Simulation summary

Formula  Symmetry  Case  Method  Remark  Result
amorphous Si$_3$N$_4$ surface with 4.3 NH$_2$ nm⁻² and 4.3 NH nm⁻²  -  reaction C6H5S* + H2O → PhSH + OH* at a full inhibitor layer of benzenethiol (bound by PhSH + NH2* → C6H5S* + NH3; 3.4 per nm²), 1.16 nm² cell  optB88-vdW//r2SCAN+rVV10  r2SCAN+rVV10 missed its lab check on layers' densities and losses; its edge-sharing tetrahedra may be unusually reactive; one patch of a glass that a learned potential made; the slab has a lower form  ΔE‡ (from the adsorbed state) 1.13 eV; transition-state energy relative to the separated reactants 0.81 eV; reaction energy from the separated reactants to the adsorbed products -0.74 eV; net reaction energy with reactants and products at infinite separation 0.09 eV; gaseous product desorption energy 0.83 eV
aluminium nitride (AlN)  -  substitutional Mo on the Al site, charge +3, no free-carrier scattering, 1e20 defects/cm³  r2SCAN + T-matrix and Boltzmann transport  this method missed its lab check on dopants that give free carriers; the defect's scattering is probably a little low  average inverse phonon lifetime due to defects at 2 THz 1.5 ns⁻¹; average inverse phonon lifetime due to defects at 3 THz 11 ns⁻¹; average inverse phonon lifetime due to defects at 4 THz 76 ns⁻¹; average inverse phonon lifetime due to defects at 6 THz 200 ns⁻¹; average inverse phonon lifetime due to defects at 8 THz 150 ns⁻¹; average inverse phonon lifetime due to defects at 12 THz 200 ns⁻¹
Se–Pd pair (neutral atoms, isolated)  -  lowest electronic state found, the interaction energy over the bare nuclei's repulsion  scalar-relativistic r2SCAN  not checked against measurements  ratio of the interatomic potential to the unscreened nuclear Coulomb repulsion at 1.4 Å 0.00144; ratio of the interatomic potential to the unscreened nuclear Coulomb repulsion at 1.5 Å 0.000869; ratio of the interatomic potential to the unscreened nuclear Coulomb repulsion at 1.6 Å 0.000466; ratio of the interatomic potential to the unscreened nuclear Coulomb repulsion at 1.8 Å -8.7e-06; ratio of the interatomic potential to the unscreened nuclear Coulomb repulsion at 2 Å -0.000222
amorphous SiO$_2$ with 4.1×10¹⁴ OH/cm²  -  tetrakis(tert-butoxo)hafnium adsorbed on a full inhibitor layer of acetic acid (bound by AcOH + OH* → C2H3O2* + H2O; 3.4 per nm²), less one molecule per cell,, 1.45 nm² cell  rev-vdW-DF2//r2SCAN+rVV10  not checked against measurements; one patch of a glass that a learned potential made; the slab has a lower form  molecular ΔE$_{ads}$ (negative for binding) -0.92 eV
hydroxylated α-Al2O3(0001), with 15.3 bridging OH per nm²  -  surface O atom (bonded to 2 Al, and to Ga of the adsorbate; accepting an H bond from O; level with the adsorbate-free surface's top heavy atom) beside the adsorbed product of the step O-H* + GaMe3 → O-GaMe2* + CH4, coverage 0.73 per nm²  r2SCAN+rVV10  the product may have lower forms  minimum O–Al bond length 1.80 Å; length of the longest oxygen–aluminum bond 1.90 Å; O(surface)-Ga(adsorbate) bond distance 1.87 Å; H···acceptor distance of the hydrogen bond accepted from O 2.19 Å
reduced-density amorphous InGaZnO$_4$ (ρ = 5.24 g cm⁻³)  -  24 Ga atoms, defect-free, quenched sample 2  r2SCAN  not checked against measurements; a learned potential made the glass  initial-state Ga 1s core-level shift (CLS) from the mean binding energy of all Ga sites, averaged over the 20 with 4 O nearest neighbours 0.03 eV; initial-state Ga 1s core-level shift (CLS) from the mean binding energy of all Ga sites, averaged over the 4 with 5 O nearest neighbours -0.17 eV
[Fe(H$_2$O)$_6$]³⁺(aq) + NO$_2$⁻(aq) ⇌ [Fe(NO$_2$)(H$_2$O)$_5$]²⁺(aq) + H$_2$O  -  ligand, in any protonation state: nitrite  PBE0-D3(BJ)/SMD//B3LYP-D4 with 12 explicit outer waters  the same calculation in ωB97M-V/SMD missed its lab check; the method's mean absolute error on like measurements is 2.2 log units  base-10 logarithm of the binding constant K at 25 °C -0.3
MoH adsorbed on Si-terminated tetragonal MoSi2(112)  -  -  RPBE//rev-vdW-DF2  the same calculation in rev-vdW-DF2 missed its lab check  energy of formation from Mo(s) and H$_2$(g) 0.17 eV
bare Co(0001)  -  reaction Mo(MeCp)(CO)2(NO) → Mo(MeCp)(CO)(NO)* + CO* (Mo(MeCp)(CO)2(NO) = dicarbonyl(methylcyclopentadienyl)(nitrosyl)molybdenum), 0.84 nm² cell  optB88-vdW//r2SCAN+rVV10  r2SCAN+rVV10 missed its lab check on barriers; a higher saddle may lie on the way  ΔE‡ (from the adsorbed state) 0.34 eV; transition-state energy relative to the separated reactants -2.63 eV
SiH2I2 adsorbed on Si-terminated CoSi2(111) precovered with 4.0 (Cp) per nm²  -  1.49 nm² cell  rev-vdW-DF2  -  sum of net atomic Bader charges over the adsorbate 0.03 e; Δφ on adsorption 0.00 eV; highest adsorbate normal-mode frequency (harmonic approximation) 2216 1/cm
gaseous LaCl2(OiPr)⁻  -  doublet, anion of: dichloro(isopropoxo)lanthanum  ωB97X-D3(BJ)  -  zero-point energy correction 2.694 eV
gas-phase DEA reaction SiFClBrI + e⁻ → SiClBrI⁻ + F  -  -  CCSD(T)//ωB97X-D3(BJ)  not checked against measurements  thermodynamic threshold energy at 0 K 3.30 eV
gas-phase reaction e + HfOI → HfO + I⁺ + 2e  -  -  CCSD(T)//ωB97X-D3(BJ)  not checked against measurements; includes a large, rough spin-orbit shift  thermodynamic threshold energy at 0 K 12.87 eV
α-titanium aluminium carbide 312  -  -  PBEsol  not checked against measurements  spin-summed Fermi surface area 15.9 Å⁻²; Fermi velocity averaged over the Fermi surface 4.30 ×10⁵ m/s; density of states at the Fermi level 0.309 states/(eV atom)
reaction Ru(dmbd)(CO)3* + O* → Ru(CH3C(CH)C(CH2)CH3)(CO)3* + OH* on Ru(0001) precovered with 7.5 O per nm²  -  1.59 nm² cell, dmbd: 2,3-dimethylbutadiene  RPBE//rev-vdW-DF2  an adsorbed state may be short-lived  reaction barrier referenced to the separately adsorbed reactants 1.16 eV
formation of HN(CH$_3$)$_2$* and Ti(NH$_2$)* from Ti(N(CH$_3$)$_2$)(NH$_2$)* and H* on the N/Ti-terminated (100) facet of TiN  -  -  rev-vdW-DF2  this method missed its lab check; the saddle is only one stage's, and another may be higher; DFT didn't follow the whole path  reaction barrier referenced to the separately adsorbed reactants 1.67 eV
Co substituting for Rh at the Σ5 (310)[001] symmetric tilt grain boundary in RhAl with the CsCl structure  -  one solute atom per 0.84 nm²  PBEsol  not checked against measurements  Δ(2γ_int) per solute atom in the Rice-Wang model, solute at its most stable site on either fracture surface (negative = embrittling) 0.02 eV
CH$_3$OH* dissociation to CH$_3$O* and H* on the Mo(110) surface at a Cp precoverage of 2.3 nm⁻²  -  1.75 nm² cell  harmonic transition-state theory on rev-vdW-DF2  this method missed its lab check on clean surfaces' barriers; the barrier may be too high, as the path starts above the reactants' lowest state; any barrier to entering the layer is left out  log10 γ (reaction probability per gas-phase collision with the surface, no blocking by the layer, 300 °C) -0.2
an isolated pair of neutral S and Sn atoms  -  lowest electronic state found, spin-unrestricted  scalar-relativistic r2SCAN  -  2M_S at R = 2 Å 0.00
hexagonal carborundum (SiC)  P6$_3$mc  S_C at the Si-core 30° Shockley partial in the basal plane, 4H polytype, Burgers vector 1/3⟨1-100⟩, line along ⟨11-20⟩, glide plane (0001), core structure: glide set, with its core atoms paired along the line, one defect per 12.3 Å of line  r2SCAN  not checked against measurements  +2/+1 charge-state transition energy at the dislocation core, referenced to the bulk valence band edge 1.96 eV; +1/0 charge-state transition energy at the dislocation core, referenced to the bulk valence band edge 2.33 eV; +2/+1 charge-state transition energy in the bulk crystal, away from the dislocation, referenced to the bulk valence band edge 2.11 eV; +1/0 charge-state transition energy in the bulk crystal, away from the dislocation, referenced to the bulk valence band edge 2.38 eV
(10$\bar{1}$4)-oriented MgCl$_2$ surface  -  ligand transfer Cl* + Al(CH3)3 → CH3* + AlCl(CH3)2, which hands CH3 to a top Mg atom (originally bonded to 5 Cl), 1.56 nm² cell  ωB97M-V//r2SCAN+rVV10  not checked against measurements  pre-reaction adsorption energy, negative for a bound state -1.16 eV; reaction energy ΔE = E(separated products) − E(separated reactants) 0.89 eV
clean (110) surface of tungsten  -  tetrakis(ethylmethylamido)hafnium adsorbed on a full inhibitor layer of butanethiol (bound by BuSH → C4H9* + S* + ½ H2; 2.7 per nm²), less one molecule per cell,, 1.48 nm² cell  rev-vdW-DF2//r2SCAN+rVV10  not checked against measurements  molecular ΔE$_{ads}$ (negative for binding) -1.06 eV
OH⁻-mediated Hf–O bond scission in the HfO$_2$ model cluster Hf(OH)$_2$F-OHf(OH)$_3$ in water  -  3 further explicit waters, etchant at 1 mol/L, hydrolysis  r2SCAN-D4/SMD//B3LYP-D4  this method missed its lab check; the metal has fewer neighbors than in many solids, so may react far more easily than its film; the metal may hold too few waters; ωB97M-V's barriers on metals are below measured ones; forms with a further bridge, which can be much lower, were left out  Gibbs free energy barrier at 25 °C (largest rise from the reactants or any preceding minimum) 51.6 kJ/mol; log10 of the pseudo-first-order Eyring rate constant per bond in s⁻¹ at 25 °C and 1 mol/L etchant 3.7
Ti-site-substituted SrTiO$_3$ in the perovskite structure (2 Sn per 8 f.u.)  -  one quasi-random cell, stress-free, space group Cmc21, pseudocubic axes a ≤ b ≤ c  PBEsol on r2SCAN+rVV10 geometries  not checked against measurements; its symmetry isn't settled  average Born effective charge of Sr along the a axis 2.52 e; average Z*$_{bb}$(Sr) 2.55 e; Born effective charge along c averaged over all Sr ions 2.55 e; average Born effective charge of Sn along the a axis 4.25 e; average Z*$_{bb}$(Sn) 5.12 e; Born effective charge along c averaged over all Sn ions 5.12 e